Task: estimate the r2SCAN meta-GGA result for Sc diffusion by exchange with a vacancy in niobium nitride (NbN) in P-6m2, hexagonal (on the Nb sublattice, in a pair with one Nb vacancy) (remark: this method missed its lab check).
Answer: activation energy of diffusion at a fixed vacancy concentration 2.51 eV

Q: What does rev-vdW-DF2 give for the band of the O-H stretch of hydrogen-bonded OH bonded to two Hf (one mode per cell) at the reacting site before the step O-H* + O-MoO2Cl* → (O)2MoO2* + HCl (earlier: MoO2Cl2 binds at O-H and loses Cl as HCl) on hydroxylated (001) surface of monoclinic HfO₂ with 7.6 bridging OH groups per nm² (in-plane cell area of 1.1 nm²) (remark: such values missed their lab check in r2SCAN+rVV10)?
A: The harmonic wavenumber is 2803 cm-1.

Q: What does r²SCAN + Boltzmann transport give for CaAu₂ intermetallic in Imma, orthorhombic (remark: this method missed its lab check)?
A: The electron mean free path at 295 K, as ρλ over the phonon-limited resistivity (along a) is 13.0 nm, the electron mean free path at 295 K, as ρλ over the phonon-limited resistivity (along b) is 12.3 nm, the electron mean free path at 295 K, as ρλ over the phonon-limited resistivity (along c) is 12.3 nm, the current-weighted electron mean free path at 295 K (along a) is 13.8 nm, the current-weighted electron mean free path at 295 K (along b) is 13.1 nm and the current-weighted electron mean free path at 295 K (along c) is 12.7 nm.

Task: estimate the rev-vdW-DF2 result for the reaction Al(N(CH3)2)(EtCp)* → Al(EtCp)* + N(CH3)2* on Al-terminated NiAl(100) (remark: this method missed its lab check; an adsorbate's ring lies on the surface, and has nearly left its metal).
Answer: activation barrier from the adsorbed reactant 1.05 eV

Task: estimate the r²SCAN on PBEsol geometries result for randomly placed Cu atoms on Rh sites in Rh in Fm-3m (12.0 per 100 lattice sites).
Answer: density of states at the Fermi level 1.2 states/(eV atom)

Q: What does rev-vdW-DF2//r²SCAN+rVV10 give for the ligand transfer F* + AlCl3 → Cl* + AlFCl2, which hands Cl to the added Al atom (originally bonded to 5 F) on α-AlF₃(01-12) plus one AlF₃ unit (surface area of 1.92 nm² per cell) (remark: not checked against measurements)?
A: The energy of the most strongly bound state found (relative to the separated reactants) is -2.38 eV and the reaction energy (from the most strongly bound state found to the separated products) is 2.45 eV.

Q: What does rev-vdW-DF2 give for Si₃H₈* → SiH₃SiH₂* + SiH₃* on Cl-precovered, Si-terminated CoSi₂(111) (9.0 Cl/nm²) (in-plane cell area 1.12 nm²) (remark: this method missed its lab check on clean surfaces' barriers; the surface itself rearranges; may include a further rebuilding of the surface; only an estimate, as no saddle converged; it binds differently on the clean surface)?
A: The energy of the transition state less that on the clean surface, both relative to the gas is 2.11 eV.

Q: What does LC-ωPBE-D3(BJ)/SMD//B3LYP-D4 give for the reaction of the F⁻ anion with Zr(OH)₂F–OZr(OH)₃ (model compound for ZrO₂) that cleaves the Zr–O linkage in water (1 M etchant, 3 more waters treated explicitly, bond from the metal to the incoming group forms first) (remark: this method missed its lab check; includes the metal's uptake of water; the metal may hold too few waters; forms with a further bridge, which can be much lower, were left out)?
A: The Gibbs energy of the reactant complex relative to the separated reactants (25 °C) is -39.3 kJ/mol and the Gibbs energy of the first transition state relative to the separated reactants (Zr-F forms, 25 °C) is -40.0 kJ/mol.

Q: What does r2SCAN meta-GGA give for the recoil ejection of F from the surface of initially bare Al(111), then modified (added F: 21.8 per nm²) (kick along the outward normal to the F atom, which has 2 F-Al bonds to the surface and is outermost, 0.83 nm² cell at 0 K)?
A: The mean length of its F-Al bonds to the surface (before the kick) is 1.81 Å, the Bader charge of the kicked F (before the kick) is -0.86 e and the mean Bader charge of the Al bonded to it (before the kick) is 2.55 e.

Q: What does DD-PBE0 on r²SCAN geometries give for a single interstitial Nb atom in a-Si₃N₄ (charge: 0, configurational average over supercells) (remark: not checked against measurements; a learned potential made the glass; an electronic state is unsure; the guest binds to a flaw of the glass in some cells; a lower path may be missing)?
A: The barrier to migrate 10 Å from its lowest site is 4.88 eV.

Q: What does transition-state theory on r²SCAN+rVV10 give for the etch step (*O)3SiF + H(g) → (*O)2SiHF + *O• (H• breaking the Si-O back bond, from the Si side) on a-SiO₂ with an areal fluorine density of 4.1×10¹⁴ cm⁻² (bonded neighbors of one Si in the initial state: F (1.56 Å), O (1.61 Å), O (1.62 Å), O (1.63 Å), lateral cell area 1.45 nm²) (remark: this method missed its lab check on barriers; one patch of a glass that a learned potential made; one site of one small amorphous model; semilocal DFT tends to lower or remove radicals' barriers; the surface is metastable, as it has a lower form)?
A: The log10 of the rate of crossing the barrier in s⁻¹ (from the gas at 1 Torr, per free site, 25 °C) is -33.9, the log10 of the rate of crossing the barrier in s⁻¹ (from the gas at 1 Torr, per free site, 250 °C) is -17.1 and the log10 of the rate of crossing the barrier in s⁻¹ (from the gas at 1 Torr, per free site, 600 °C) is -8.3.

Task: estimate the DFT (PBEsol) result for N solute at the bcc W Σ17(530)[001] STGB (1.14 at/nm² of solute) (remark: the same calculation in r2SCAN missed its lab check).
Answer: segregation energy from its most stable site in bulk W (negative if bound) (most stable site) -2.49 eV

Q: What does harmonic transition-state theory on RPBE//rev-vdW-DF2 give for the reaction Co(acac)3* + H* → Co(acac)2* + Hacac* on Al/Co-terminated CoAl(110) (Hacac: acetylacetone (enol), acac: acetylacetonate) (remark: the program warned about an electronic state; DFT didn't follow the whole path)?
A: The log10 of the backward rate constant in s⁻¹ (300 °C, per site at unit coverages) is 2.6.

Task: estimate the rev-vdW-DF2 result for the cleavage of adsorbed SiH₃Cl to adsorbed SiH₂Cl plus adsorbed H on Ni/Si-terminated NiSi(111) precovered to 1.9 dmap per nm² (1.54 nm² cell, dmap: 1-dimethylamino-2-propoxide) (remark: the layer has a lower arrangement that the search missed).
Answer: Si-H distance in the transition state (breaking bond) 1.90 Å, magnitude of the transition state's imaginary frequency (rigid slab) 104 cm-1, net Bader charge on the adsorbate in the transition state -0.36 e and zero-point correction to the forward barrier -0.06 eV

Q: What does r2SCAN meta-GGA give for the Σ5 (310)[001] STGB in fcc Ir (44-site bicrystal, 3.9 Å wide at its narrowest, GBs every 14 Å, 450 eV basis cutoff, strained along the GB normal at 0 K with lateral lattice constants fixed, ε = 0 at the pristine bicrystal length, positive = tensile) (remark: not fully relaxed)?
A: The normal stress (at 9.75% strain) is 24.5 GPa, the normal stress (at 10.5% strain) is 20.8 GPa, the normal stress (at 12% strain) is 22.8 GPa, the normal stress (at 15% strain) is 24.1 GPa and the normal stress (at 18% strain) is 21.9 GPa.

Task: estimate the optB86b-vdW on r²SCAN geometries result for substitutional Ge on the Si site (Ge_Si) in palladium silicide (Pd₂Si) in P-62m, hexagonal (most favorable crystallographically distinct site, rich conditions limited only by the pure elements or spontaneous vacancies, no other intermetallics or compounds included) (remark: not checked against measurements).
Answer: solution energy (Pd-rich, Ge from bulk Ge) -1.67 eV and solution energy (Si-rich, Ge from bulk Ge) 0.35 eV

Task: estimate the r2SCAN meta-GGA result for a Ga atom (with a share of the trapped electrons; neighbours O at 1.90, 1.93 and 2.04 Å; nearest metal Zn at 2.60 Å; 1.69 Å from the defect) at an O vacancy (charge 0; the missing O was bonded to 1 In, 1 Ga and 1 Zn; nearest metals Ga at 1.7 Å, Zn at 1.9 Å, In at 2.4 Å, Zn at 3.0 Å and Zn at 3.5 Å) in amorphous 4:2:3 indium-gallium-zinc oxide (remark: such values missed their lab check; a learned potential made the glass; the sign means little, as η is near 1).
Answer: quadrupole coupling C_Q of ⁷¹Ga -25.3 MHz and field-gradient asymmetry η 0.98

Q: What does RPBE//r²SCAN+rVV10 give for the reaction Pt(MeCp)Me3 → Pt(MeCp)Me2* + Me* (dissociative adsorption) on clean Pt(111) (A = 1.07 nm² per surface cell) (remark: r2SCAN+rVV10 missed its lab check on barriers; a higher saddle may lie on the way; crowded by its periodic images; its electronic state is in doubt)?
A: The transition-state energy (relative to the separated reactants) is 1.09 eV and the reverse barrier is 0.71 eV.

Q: What does HISS give for interstitial H complexed with substitutional C on the N site (Hᵢ–C_N) in beta-Si₃N₄ (3-fold Si-coordinated N site, mean distance 1.73 Å, total magnetic moment 0 μB for q = +2 and 1 μB for q = +1, metastable configuration for q = +1) (remark: one charge is never the lowest (negative U); the pair isn't bound at some charges; such values missed their lab check)?
A: The relaxation energy (charge +2, from the geometry of charge +1) is 1.63 eV and the relaxation energy (charge +1, from the geometry of charge +2) is 3.76 eV.

Q: What does r2SCAN meta-GGA give for an O atom (bonded to 3 Ga; 2.77 Å from the defect) at an O vacancy holding one H (charge +1; as H on metal; the missing O was bonded to 1 Ga and 3 Zn; nearest metals Ga at 1.8 Å, Zn at 2.3 Å, Zn at 2.4 Å, Zn at 2.5 Å and Zn at 3.6 Å) in amorphous Ga-Zn oxide (Ga:Zn = 1:2) (remark: not checked against measurements; a learned potential made the glass; without the cell's charged background, about 0.2 eV higher per unit of positive charge; with the core hole its sign may differ)?
A: The initial-state O 1s binding-energy shift (relative to its element's mean in the defect-free film) is 0.78 eV and the initial-state O 1s binding-energy shift (relative to the same atom without the defect) is -0.09 eV.

Task: estimate the PBEsol on HSE06 geometries result for a vacancy on the Al sublattice complexed with substitutional N on the O site (V_Al–N_O) in theta-Al₂O₃ in C2/m, monoclinic (charge -3, spin 1/2, on the Al site with 4 O at a mean 1.77 Å and the O site with 3 Al at a mean 1.83 Å, about Cs symmetry, nucleus: Al with 6 O at 1.80 to 2.08 Å, part of the defect, 6.52 Å from the atom with the most spin).
Answer: quadrupole coupling eQVzz/h of ²⁷Al -11.9 MHz and net spin on the atom (in its Voronoi cell) 0.000 electrons

Q: What does r²SCAN+rVV10 give for the reaction Si-O + HCl → Si-Cl + H-O of one molecule with one Si-O bond in borophosphosilicate glass with three B and two P to 14 Si (modelled as Si28B6P4O75) (at one 1.61 Å bond picked as typical, with the attacked Si bonded to 4 O, and the leaving O to 2 Si at an angle of 147° to the bond, in the product) (remark: the glass is a bond-switching model)?
A: The distance from the attacked Si to the leaving O is 3.50 Å, the distance from the attacked Si to the molecule's Cl is 2.01 Å, the distance from the molecule's Cl to the transferred H is 3.22 Å and the distance from the leaving O to the transferred H is 0.96 Å.

Task: estimate the PBE0-D3(BJ)//ωB97X-D3(BJ) result for an intermediate of the gas-phase oxidative addition Ir(C2H4)(acac) + CH4 → IrH(C2H4)(acac)(CH3) (singlet, with both the old and the new bonds; acac: acetylacetonate) (remark: not checked against measurements).
Answer: enthalpy at 298 K relative to the separated reactants -77.7 kJ/mol

Q: What does RPBE-D3//r²SCAN+rVV10 give for InMe3 adsorbed on amorphous Ta2O5 with 4.7 OH per nm² (coverage 0.79 per nm², intact) (remark: not checked against measurements; partly dissociated, with a bond stretched by over 18%; distant slab atoms move, so it may depend on the cell's size; one small patch, and a learned potential made the glass; the surface is metastable, as it has a lower form)?
A: The adsorption energy (negative if bound) is -1.23 eV.

Task: estimate the r²SCAN+rVV10 result for one HF molecule in a-SiO_x with x = 1.75 (simulation cell: Si₄₀O₇₀) (static geometry at the minimum-energy site of one simulation cell, centre 2.57 Å from the closest atom of the guest-free glass, closest contact H···O = 1.64 Å) (remark: the glass is a bond-switching model).
Answer: harmonic wavenumber of the guest with the glass held still (highest mode) 3390 cm-1, harmonic wavenumber of the guest with the glass held still (2nd highest mode) 810 cm-1, harmonic wavenumber of the guest with the glass held still (3rd highest mode) 700 cm-1, harmonic wavenumber of the guest with the glass held still (4th highest mode) 230 cm-1, harmonic wavenumber of the guest with the glass held still (5th highest mode) 150 cm-1 and harmonic wavenumber of the guest with the glass held still (6th highest mode) 100 cm-1

Task: estimate the RPBE on rescaled r²SCAN geometries result for a pair of substitutional copper (replacing molybdenum) and interstitial oxygen atoms in Mo in Im-3m, cubic (108-atom host supercell) (remark: not checked against measurements; the interaction reaches far, so further shells and periodic images may matter; only an order of magnitude, with no vibrational entropy).
Answer: log10 of the equilibrium pairing constant (the pairs' concentration over the product of the lone atoms', all per host atom, in dilute solution at 100 °C) 12.1 and log10 of the equilibrium pairing constant (the pairs' concentration over the product of the lone atoms', all per host atom, in dilute solution at 400 °C) 6.8

Q: What does r²SCAN+rVV10 give for one Re atom on free-standing monolayer 1H-MoSe2 with O in place of one Se of the upper face (where it lands from below)?
A: The Bader charge of Re is 0.49 e, the Hirshfeld moment of Re is 0.40 μB, the net spin moment is 1 μB, the shortest Re-Mo distance is 2.21 Å and the shortest Re-Se distance is 2.35 Å.

Task: estimate the harmonic transition-state theory on RPBE//rev-vdW-DF2 result for the reaction HI* → H* + I* on Ru(0001) precovered with 1.9 chd per nm² (1.59 nm² cell, chd: 1,3-cyclohexadiene) (remark: any barrier to entering the layer is left out; the saddle is mainly another motion than the bond's breaking).
Answer: log10 of the reaction probability per collision from the gas (300 °C, if the layer doesn't block it) -3.3

Q: What does rev-vdW-DF2 give for the band of the Ga-O stretch of OH bonded to Ga (the lower in wavenumber of 2 such; one mode per cell) at the reacting site after the step O-H* + AlMe3 → O-AlMe2* + CH4 on OH-terminated amorphous InGaZnO₄ (6.9 OH nm⁻²) (in-plane cell area of 1.2 nm²) (remark: one small patch, and a learned potential made the glass; the product may have lower forms)?
A: The mean length of the stretching bonds is 1.841 Å.

Q: What does r2SCAN meta-GGA give for F on S's site next to interstitial H in 2H-MoS2 in P63/mmc (2H polytype, at the measured lattice, charge -1, Cs symmetry, local vibrational mode: the 3rd highest of 4)?
A: The share of the mode's kinetic energy (on the defect's H) is 0.97 and the angle of the motion from the c axis (for the defect's H) is 77 degrees.

Task: estimate the B2GP-PLYP-D3(BJ)//ωB97X-D3(BJ) result for the gas-phase dissociative ionization e⁻ + CrCp(CO)2(NO) → CrCp(CO)(NO)⁺ + CO + 2 e⁻ (remark: not checked against measurements; the double hybrid and the other functionals disagree; a ground state's spin is unsure).
Answer: thermochemical threshold energy at 0 K 10.85 eV

Q: What does r²SCAN+rVV10 + harmonic transition-state theory on rescaled rev-vdW-DF2 geometries and vibrations give for inward diffusion of Cl at the Ti(0001) surface (1.9 Cl atoms/nm², from its most stable site on the surface to that up to 2.15 Å deep) (remark: not checked against measurements; magnetic, but relaxed without spin)?
A: The log10 of the rate constant in s⁻¹ (200 °C) is -23.9, the log10 of the rate constant in s⁻¹ (300 °C) is -17.6 and the log10 of the rate constant in s⁻¹ (400 °C) is -13.1.